At the r²SCAN+U level, Mg3Fe4V6O24 in P-1 shows a net magnetization of 0.00 μB/atom.